DFT results

Within r2SCAN, an aluminum-on-silicon substitution in CePd2Si2 (I4/mmm) (-1.6% biaxial strain in the (001) plane, 1/10 doping) is found to have a D(E) averaged from about 0.4 eV below to about 0.4 eV above EF of 0.981 states/eV per atom, a near-EF spin polarization of 35.38 % and a max. atomic spin moment ms of 0.664 μ_B. A lead-on-indium substitution in HgIn (R-3m) (1/16 substitution) was studied in PBE (remark: doubtful: the k-mesh, or the interpolation on it, may be too coarse), where its D(E) averaged from about 0.4 eV below to about 0.4 eV above EF equals 0.397 states/eV per atom. Within PBEsol, a 2D sheet of PtSe2 (remark: doubtful: the average over energy may be far from the value at the Fermi level itself, and can even change the other way) is found to have a D(E) averaged from about 0.4 eV below to about 0.4 eV above EF of 0.013 states/eV per atom. Within PBEsol, a neutral carbon vacancy (site 2 of 2) in Ti4C3N (R-3m) (supercell of 32 atoms) is found to have a D(E) averaged from about 0.4 eV below to about 0.4 eV above EF of 0.280 states/eV per atom. A magnesium-on-cobalt substitution in NiCo2S4 (I41/amd) (1/8 substitution) was studied in PBE, where its D(E) averaged from about 0.4 eV below to about 0.4 eV above EF equals 0.662 states/eV per atom. A fluorine-on-oxygen substitution in Y2BiO2 (I4/mmm) (biaxially strained by -0.75% in the ordered crystal's own (001) plane, 1 out of 10) was studied in PBEsol, where its D(E) averaged from about 0.4 eV below to about 0.4 eV above EF equals 0.120 states/eV per atom. Within r2SCAN, an aluminum-on-silicon substitution (6-fold site) in Ir2Si3 (P-3m1) (1/18 substitution) is found to have a D(E) averaged from about 0.4 eV below to about 0.4 eV above EF of 0.174 states/eV per atom. A calcium-on-strontium substitution in Sr2TiNbO6 (I4/m) (1/6 substitution) was studied in PBEsol, where its D(E) averaged from about 0.4 eV below to about 0.4 eV above EF equals 0.216 states/eV per atom. A tungsten-on-tantalum substitution (site 2 of 2) in ZrTa4C5 (R-3m) (x_W = 8.33%) was studied in vdW-DF-C09, where its D(E) averaged from about 0.4 eV below to about 0.4 eV above EF equals 0.309 states/eV per atom. trigonal PtBi2 (P31m) was studied in r2SCAN+SOC, where its D(E) averaged from about 0.4 eV below to about 0.4 eV above EF equals 0.359 states/eV per atom. Within PBE, an indium-on-tin substitution (site 2 of 2) in Ge2Sn (P3m1) (1/8 substitution) is found to have a D(E) averaged from about 0.4 eV below to about 0.4 eV above EF of 0.144 states/eV per atom. Within rev-vdW-DF2, Hf4ZrN5 (I4/m) is found to have a D(E) averaged from about 0.4 eV below to about 0.4 eV above EF of 0.298 states/eV per atom. CoAgCu (P3m1) was studied in PBEsol (remark: not the ground state), where its D(E) averaged from about 0.4 eV below to about 0.4 eV above EF equals 0.847 states/eV per atom, its near-EF spin polarization equals -65.03 % and its max. atomic spin moment ms equals 1.702 μ_B. Within LAK, neutral silver on the lithium site (next to 8 Li) in Li3Ag (Fm-3m) (supercell of 32 atoms) is found to have a D(E) averaged from about 0.4 eV below to about 0.4 eV above EF of 0.337 states/eV per atom. Within r2SCAN, RhCu5Al6 (Pmmm) is found to have a D(E) averaged from about 0.4 eV below to about 0.4 eV above EF of 0.210 states/eV per atom. Within optB88-vdW, a neutral Li-on-Ga antisite in Li3Ga2 (R-3m) (35-atom cell) is found to have a D(E) averaged from about 0.4 eV below to about 0.4 eV above EF of 0.219 states/eV per atom. ω-Zr was studied in PBEsol, where its D(E) averaged from about 0.4 eV below to about 0.4 eV above EF equals 1.047 states/eV per atom. HfVTe4 (P2/m) was studied in rev-vdW-DF2, where its D(E) averaged from about 0.4 eV below to about 0.4 eV above EF equals 0.591 states/eV per atom, its near-EF spin polarization equals 52.54 % and its max. atomic spin moment ms equals 1.460 μ_B. Within PBE+D3(BJ), neutral sulfur on the selenium site (site 2 of 2) in Pt3S2Se4 (P-3m1) (supercell of 36 atoms) is found to have a D(E) averaged from about 0.4 eV below to about 0.4 eV above EF of 0.216 states/eV per atom. A scandium-on-tantalum substitution (site 2 of 2) in Hf2Ta2NbC5 (Cm) (1/6 substitution) was studied in r2SCAN, where its D(E) averaged from about 0.4 eV below to about 0.4 eV above EF equals 0.233 states/eV per atom. Within LAK, Hf substituting for Zr in ZrMoN2 (P-6m2) (25% Hf) is found to have a D(E) averaged from about 0.4 eV below to about 0.4 eV above EF of 0.439 states/eV per atom. Within PBE, a gallium-on-niobium substitution in a sheet of NbMoSe4 (x_Ga = 25%) is found to have a D(E) averaged from about 0.4 eV below to about 0.4 eV above EF of 0.471 states/eV per atom. Within TPSS, an iodine-on-selenium substitution (next to 3 Ta) in TaWSe4 (P-6m2) (1/16 substitution) is found to have a D(E) averaged from about 0.4 eV below to about 0.4 eV above EF of 0.258 states/eV per atom. A neutral Se vacancy (site 4 of 10) in Hf2Ta2TiSe10 (P3m1) (45-atom cell) was studied in rev-vdW-DF2, where its D(E) averaged from about 0.4 eV below to about 0.4 eV above EF equals 0.423 states/eV per atom.